## uncovered (0001) face of cobalt, C atom (bonded to H, 2 C and Ru; C-C 1.50 to 1.54 Å, C-Ru 2.15 Å; one of 2 alike) of intact adsorbed (benzene)(1,3-cyclohexadiene)ruthenium, surface coverage 1.19 nm⁻²
RPBE ΔSCF on r2SCAN+rVV10 geometries results
remark: its lab check passed, but had no case like this; partly dissociated, with a bond stretched by over 18%
BE(C 1s) relative to the Fermi edge with single-line experimental calibration: 283.86 eV

## arsenic-doped γ-InSe, R3m, with As substituting for 6.25% of the Se atoms (1.1×10²¹ /cm³), bulk layered, fixed cell of the undoped crystal (r2SCAN+rVV10), periodic neutral dopants, lower-half site (along z) with 3 In nearest neighbors, 3m site, SOC excluded
TASK on r2SCAN+rVV10 geometries results
remark: not checked against measurements; another form is close in energy, and other methods may prefer it
rigid-band Fermi energy measured downward from the valence band edge of the dopant-free host at matched hole density: 0.483 eV
DOS at the Fermi level in the rigid-band approximation (undoped host, same hole density): 3.9e+21 per eV per cm³

## monoclinic Ga2O3, substitutional Cd on the Ga site (Cd_{Ga}), Ga site with O coordination number 6 and average bond distance 2.00 Å, supercell moment 2 μB for charge +1, 1 μB for charge 0
r²SCAN results
remark: the host also self-traps holes; such barriers missed their lab check, and real ones can be far lower
classical hole capture barrier at charge 0 from the configuration coordinate diagram: 0.10 eV

## amorphous Ga-Zn-O with Ga:Zn = 1:1, O atom (bonded to 1 Ga and 2 Zn; 2.47 Å from the defect) at an O vacancy holding one H (charge -1; as H on metal; the missing O was bonded to 2 Ga and 2 Zn; nearest metals Ga at 1.1 Å, Ga at 1.7 Å, Zn at 2.3 Å, Zn at 2.4 Å and Zn at 3.5 Å)
r²SCAN results
remark: such values missed their lab check; a learned potential made the glass; metals trap two of the electrons
NQCC C_Q for ¹⁷O: 4.42 MHz
electric field gradient asymmetry parameter: 0.57

## clean RuO2(110) surface, ordered monolayer of the phosphonic acid C8H19O3P (R-PO(OH)2 → RPO3H* + H*, R = octyl, H* on a surface anion)
rev-vdW-DF2 results
remark: not checked against measurements; r2SCAN+rVV10's magnetism here may be an artefact; a small difference, which magnifies errors; at one density or more, without spin, though the layer may be magnetic
ΔE_rxn per additional molecule for a coverage change from 2.55 to 3.40 nm⁻² (exothermic if negative): -2.1 eV

## H2O* dissociating into OH* and H* on Mo (110) precovered with 1.1 methylbenzene per square nanometre, cell cross-section 1.75 nm^2
rev-vdW-DF2 results
remark: this method missed its lab check on clean surfaces' barriers; any barrier to entering the layer is left out
saddle-point energy with respect to the gaseous reactant: -0.24 eV

## bare Ta(110), reaction C5H5* + H* → CpH (ligand's removal by adsorbed hydrogen; following CpH → C5H5* + H*), 1.23 nm² cell
r2SCAN+rVV10 results
remark: not checked against measurements
forward reaction barrier, Ea,fwd: 1.17 eV
reverse activation energy from the adsorbed products: 0.15 eV
ΔE‡_overall, largest rise from any state to a subsequent one, desorption step included: 4.57 eV

## MgZn3Se4 (P-43m), Ge on Zn's site, an ordered alloy
HSE results
remark: a charge may not be stable
ZPL energy for hole capture by the 0 charge state: 1.39 eV
relaxation energy for hole capture in charge state 0: 0.43 eV
⟨ħω⟩ (h⁺ capture, initial q = 0): 22 meV
Huang–Rhys factor (lower bound) for hole capture in the 0 charge state: 19.3
classical energy barrier for hole capture by multiphonon emission at charge 0: 0.54 eV
PL peak position for radiative hole capture by the 0 charge state: 0.96 eV

## W2C (P-31m), Be interstitial (Be_{i})
r²SCAN results
Be Bader charge: 1.15 e
local magnetic moment on Be: 0 μB
trace of the relaxation volume tensor: 6.2 Å³
d_min(Be-C): 1.84 Å
d_min(Be-W): 2.24 Å

## reaction Al(CH3)2Cl* → Al(CH3)2* + Cl* on Al-terminated γ-TiAl(110) precovered with 6.6 I per nm², cell cross-section 1.37 nm^2
r2SCAN+rVV10//rev-vdW-DF2 results
remark: the same calculation in rev-vdW-DF2 missed its lab check on clean surfaces' barriers; the surface itself rearranges; the layer rearranges into a higher form than its reference, and a lower one may exist; may include a further rebuilding of the surface; the slab's lower magnetic state isn't used; it binds differently on the clean surface
ETS(covered) − ETS(clean), both relative to the gas phase: 1.12 eV

## single palladium atom on the (211) face of tungsten
transition-state theory on r2SCAN+rVV10 with PBEsol's prefactor results
remark: this method missed its lab check on barriers; the program warned about an electronic state; the slab's magnetism may be an artefact
per-path rate constant for hopping in the direction with the second-lowest barrier at 25 °C: 2.2e-06 s⁻¹
per-path rate constant for hopping in the direction with the second-lowest barrier at 100 °C: 0.0084 s⁻¹
per-path rate constant for hopping in the direction with the second-lowest barrier at 250 °C: 100 s⁻¹
per-path rate constant for hopping in the direction with the second-lowest barrier at 400 °C: 18000 s⁻¹

## clean GaN(10-10) surface, ordered monolayer of the carboxylic acid C13H26O2 (R-COOH → RCOO* + H*, R = dodecyl, H* on a surface anion), surface density 2.43 molecules per nm², 2 in each cell
optB88-vdW on rev-vdW-DF2 geometries results
remark: not checked against measurements
grafting energy per molecule from the vapour onto the ungrafted surface (favourable when negative): -4.77 eV

## low quartz (SiO2), P-O pair (P_{Si}–O_{i}), M_tot = 0 μ_B at q = +1, M_tot = 1 μ_B at q = 0, metastable state at q = 0
HSE results
remark: a lower electronic state was found; one vibration describes it poorly; such values missed their lab check
dimensionless Huang–Rhys coupling constant S for the defect relaxing in charge state +1 from its charge 0 geometry: 71
1D effective phonon energy ħΩ, charge +1, +1/0 CCD: 48 meV
1D effective phonon energy ħΩ, charge 0, +1/0 CCD: 39 meV

## amorphous Ga-Zn oxide (Ga:Zn = 2:1), O atom (neighbours Zn at 1.88 Å (which has 4 O), Zn at 1.91 Å (4 O), Zn at 1.95 Å (5 O); 2.32 Å from the defect) at an O vacancy (charge 0; the missing O was bonded to 2 Ga and 2 Zn; nearest metals Ga at 1.4 Å, Ga at 1.6 Å, Zn at 2.1 Å, Zn at 2.6 Å and Ga at 3.4 Å), 1 eV broadening, energy scale calibrated to ZnO's measured peak
r2SCAN with a full core hole results
remark: not checked against measurements; a learned potential made the glass
X-ray absorption cross-section σ at O K-edge peak 1 of 4: 1.01 Mb
σ_abs at O K-edge peak 2 of 4: 0.54 Mb
O K-edge NEXAFS cross section at the 3rd of 4 maxima: 0.54 Mb
O K-edge XAS intensity at the top of peak 4 of 4 (as a cross section): 0.50 Mb

## clean Ge(001)-2x1, reaction SiH2Cl2(g) → SiHCl2* + H* (dissociative adsorption; SiHCl2 goes to the B atom and H to the Ge atom) at the two atoms of one dimer (bare Ge and bare B), periodic surface cell, 2.56 nm²
HSE06-D3(BJ)//r2SCAN+rVV10 results
remark: not checked against measurements; one fragment hasn't reached its own site; other bonds change too
reaction energy relative to the separated reactants: -1.73 eV

## amorphous In-Ga oxide (In:Ga = 1:2), O atom (neighbours In at 2.06 Å (which has 6 O), In at 2.10 Å (5 O), In at 2.31 Å (6 O); 3.85 Å from the defect) at an O vacancy holding one H (charge 0; as H on metal; the missing O was bonded to 1 In and 2 Ga; nearest metals Ga at 1.8 Å, Ga at 1.9 Å, In at 2.5 Å, In at 3.3 Å and Ga at 3.4 Å)
LAK on r2SCAN geometries results
remark: not checked against measurements; a learned potential made the glass; this form is never the stable one in HSE06
one-third of the trace of the ¹⁷O hyperfine tensor: -45.0 MHz
smallest-magnitude principal value of the ¹⁷O hyperfine tensor: -34.6 MHz
¹⁷O hyperfine tensor eigenvalue of second-largest magnitude: -34.8 MHz
largest-magnitude principal component of the oxygen-17 hyperfine interaction: -65.7 MHz

## a free-standing (0001) film of 7 cation layers cut from wurtzite (P63mc) ZnO, 2×2 cell, with 2 × (OH⁻ added on the positive face and H⁺ added on the negative face), doped with 2 N for O and 1 O vacancy per 36 Å² cell, dopants in the middle layers
PBEsol on r2SCAN+rVV10 geometries results
remark: not checked against measurements; unsure, as the film's gap is nearly or fully closed in r2SCAN+rVV10
N dopant formation energy with NH3 as the source and H2O as the sink: 2.685 eV per N

## Si–C bond breaking by HF molecules in aqueous solution for SiF3–CH2NH2, a cluster model of an unexposed or plasma-treated low-k dielectric film, 1 M etchant, 3 more waters treated explicitly, associative channel
PBE0-D3(BJ)/SMD//B3LYP-D4 results
remark: this method missed its lab check
activation free energy at 25 °C (largest rise from the reactants or any earlier minimum, on or off the pathway): 116.1 kJ mol⁻¹
log10 of the per-bond transition state theory rate in s⁻¹ at 25 °C in 1 M etchant: -7.5

## gaseous V(NtBu)H3⁻, doublet, anion of: (tert-butylimido)trihydridovanadium
ωB97X-D3(BJ) results
interatomic distance d(V-N): 1.648 Å
center-to-ligand d_min(V–H): 1.680 Å
longest centre–ligand distance r_max(V–H): 1.752 Å
narrowest H–V–H angle: 103 °
largest H–V–H bond angle: 119 °
minimum bond angle θ(H–V–N): 97 °

## V_O defect in amorphous In-Ga-Zn oxide, In/Ga/Zn = 4/1/1, model 1 (174 atoms/cell)
r2SCAN + transition-state theory results
remark: a learned potential made the glass; not checked against measurements
log10 of the Arrhenius prefactor of the diffusivity in cm²/s for charge +2 between 100 and 400 °C: -1.3

## Al,Nb-codoped polar orthorhombic HfO2 (Pca2₁) with 6.25% Al and 6.25% Nb on the cation sites, epitaxial constraint: polar phase (001), biaxial strain 0%, orientation of lowest energy for this phase, 1 SQS, Hf28Al2Nb2O64
GGA-PBEsol results
remark: not checked against measurements
relative energy (polar Pca2_1 film = 0): 0.0 meV per formula unit

## amorphous Ga-Zn-O with Ga:Zn = 1:2, Ga atom (bonded to 4 O; 2.10 Å from the defect) at an O vacancy (charge +2; the missing O was bonded to 1 Ga and 3 Zn; nearest metals Ga at 2.1 Å, Zn at 2.3 Å, Zn at 2.4 Å, Zn at 2.5 Å and Zn at 3.2 Å)
HSE06 on r2SCAN geometries results
remark: such values missed their lab check; a learned potential made the glass
C_Q (e²qQ/h) of ⁷¹Ga: 30.5 MHz

## elementary step CN_ads → C_ads + N_ads at the Al-terminated NiAl(100) surface
rev-vdW-DF2 results
remark: not checked against measurements
ΔE of reaction with adsorbates at infinite separation: -1.11 eV

## Ti3SiC2 (P6_3/mmc), O interstitial (O_{i}), another low-energy site, O with 3 Si and 2 Ti neighbors, 1.77 Å from the nearest ideal Si lattice position
PBEsol on rescaled r2SCAN geometries results
remark: not checked against measurements; the lowest interstitial has a host atom off its site, which may take a high barrier to reach
energy above the r2SCAN most stable configuration, 6-fold Ti-coordinated O with host C shifted from its lattice positions, ZPE not included: -0.05 eV